Simulation summary

orthorhombic MgGeN2 [Pna2_1, #33] by r2SCAN+rVV10 → maximum acousto-optic figure of merit M2 for longitudinal waves 2.05 10⁻¹⁵ s³/kg, maximum Brillouin figure of merit n⁷p²/(ρv) 46.0 10⁻⁹ m² s/kg, pressure derivative of the average refractive index (dn/dP) -3.27 10⁻³ per GPa, max. stress optical coefficient (SOC) 4.28 per TPa
Cu2ZnSnSeS3 [Cm] by HSE06 → calculated bandgap energy 1.09 eV
half-Heusler HfPtSn, temperature: 300, grain: 20, mass of: Hf, mass: 232.0 by Boltzmann equation in r2SCAN+rVV10, with Hf's mass set to 232 → relative coherence contribution to the lattice thermal conductivity at 300 K (BTE, r2SCAN, one element's mass changed) 0.00 %, relative weight of four-phonon processes in the scattering of heat-conducting phonons at 300 K after changing the mass of one atomic species (r2SCAN Boltzmann transport) 4.0 %, Λ50 at 300 K (phonon BTE, r2SCAN, mass of one element changed) 79.3 nm, κL along a at 300 K (BTE, r2SCAN, one element's mass modified) 17.93 W/m·K, b-direction κph at 300 K from the Peierls–Boltzmann equation at the r²SCAN level, with one element assigned a different atomic mass 17.93 W/m·K, κph ∥ c (300 K, phonon BTE, DFT-r2SCAN, modified mass for one element) 17.93 W/m·K
Pd3Se8 [R-3] by r2SCAN → crystal density 6.67 g/cc, ΔE vs. competing phases 32 meV per atom, cohesive energy of the solid 3.19 eV atom⁻¹, DOS(EF) 0.58 per eV per atom
ZnBeTe2 [P-4m2, #115] by r2SCAN → calculated Kane energy EP of the lowest direct interband transition 0.09 eV
Sr2CaRh [Cmcm] by LDA → magnetic moment per atom 0.00 μB per atom
KGaTe2 [I-42d, #122] by r2SCANh → calculated direct band gap 2.33 eV, calculated band-gap energy (incl. SOC) 2.20 eV, crystal density 4.17 g/cc, ΔE vs. competing phases 37 meV per atom
BeSnAsP [I212121], temperature: 300 by Boltzmann equation in r2SCAN → lattice thermal conductivity (κxx + κyy + κzz)/3 at 300 K in r2SCAN 24.65 W/m·K, smallest eigenvalue of the κL tensor at 300 K (r2SCAN-BTE) 22.89 W/m·K, highest-to-lowest directional ratio of lattice thermal conductivity κl at 300 K obtained by solving the BTE with r2SCAN force constants 1.12, ⟨Γ/ω⟩ (phonon BTE, r2SCAN, 300 K) 0.37 %, ratio of coherence conductivity κc to total lattice thermal conductivity κL at 300 K (BTE with the r2SCAN functional) 0.16 %
wurtzite-stannite Ag2HgSnS4 by HSE06 → HSE06 Fermi surface complexity factor for electrons 0.9, minimum eigenvalue of the electron effective mass tensor at the HSE06 level 0.14 m_0, HSE06 electron effective mass along the heaviest direction 0.15 m_0, smallest HSE06-calculated vertical energy difference between the electron band and the next band near the CB edge 1.23 eV, assured Nv*K* for electrons (HSE06) 0.9, assured HSE06 electron DOS effective mass 0.14 m_0
ordered Mg0.5Cd0.5GeP2 [I-4, #82] by a model fitted to full electron-phonon transport (PBEsol, on bands fitted to HSE06's, with spin-orbit coupling) → optimal orientation-averaged p-type S²σ from a model fitted to full e-ph matrix elements 12 μW/(cm K²)
La4Cu2O [I4/mmm], (114) surface by r2SCAN → workfunction 2.42 eV
Pt6Si5 [P2_1/m, #11], (1 0 -1)-oriented surface by r2SCAN → workfunction 4.84 eV
Y3Te2Se2 [C2/m, #12] by r2SCAN → crystal density 5.42 g/cc, ΔE vs. competing phases 9 meV per atom, cohesive energy of the solid 5.06 eV atom⁻¹, DOS(EF) 0.28 per eV per atom
Ag2HgGeSeS3 [Cm] by HSE06 → calculated bandgap energy 1.10 eV
Fe5Pt [Cmmm, #65], (0 2 1)-oriented surface by r2SCAN → specific surface energy 2.40 J/m2
LaSb3O9 [Cmcm, #63] by r2SCAN → E_f -2.01 eV atom⁻¹
C40 CrSi2, (11-20)-oriented surface, without spin polarization by r2SCAN → specific surface energy 2.26 J/m2
La2Mn2Co15 [R-3m, #166] by r2SCAN → magnetic moment per atom 1.66 μB per atom
β-CrAsO4 by r2SCAN+U (remark: the magnetic order is undecided) → magnetic moment per atom 0.50 μB per atom
Zr2AlN [Cmcm] by r2SCAN → magnetic moment per atom 0.00 μB per atom
HgSb2 [P-3m1, #164], (0001)-oriented surface by r2SCAN+rVV10 → workfunction 4.20 eV
ScCu3Al2 [P6_3/mmc, #194] by r2SCAN → crystal density 5.53 g/cc, ΔE vs. competing phases 36 meV per atom, cohesive energy of the solid 4.18 eV atom⁻¹, DOS(EF) 0.26 per eV per atom
Ag2MnSiS4 [I-4], start: HSE06 by spin-polarised G0W0@HSE06 → height of the lowest empty d state above the conduction band bottom from one-shot GW on top of HSE06 1.11 eV
GdVO3 [Pnma, #62] by r2SCAN, at 300 K with vibrations → equilibrium volume at 300 K (r2SCAN + phonons) 11.57 Å^3/atom
LiTaO2 [P6_3/mmc, #194] by HSE06 → calculated direct band gap 2.72 eV, calculated band-gap energy (incl. SOC) 2.48 eV
HgAu2SnTeS3 [Cm, #8] by HSE06 → calculated bandgap energy 0.34 eV
perovskite TmGaO3 by HSEsol (remark: 4f moments left out) → magnetic moment per atom 0.00 μB per atom
Zn2CoTa2O8 [C2/c, #15] by r2SCAN, quasi-harmonic to first order → mean linear thermal expansion coefficient at 300 K from r2SCAN 2.0 ×10⁻⁶ K⁻¹, mean linear CTE (300–1000 K, r2SCAN) 3.2 ×10⁻⁶ K⁻¹, Grüneisen γ (300 K, r²SCAN) 0.29, r2SCAN thermal pressure coefficient at 300 K 0.76 MPa/K
K6PbSe4 [P6_3mc, #186] by r2SCAN → crystal density 3.16 g/cc, ΔE vs. competing phases 0 meV per atom, cohesive energy of the solid 2.84 eV atom⁻¹
O3-LiCoO2 by derived from the Bethe-Salpeter equation (on r2SCAN's bands, from G0W0's gap), with any spin-orbit correction → spin-orbit-corrected transition energy of the lowest dipole-allowed exciton 2.49 eV
Ti2Bi [I4/mmm, #139], (0 0 1)-oriented surface by PBEsol → specific surface energy 0.62 J/m2
Ca3Pd4Ge4 [Immm] by r2SCAN → shear modulus G 31 GPa, modulus of elasticity 82 GPa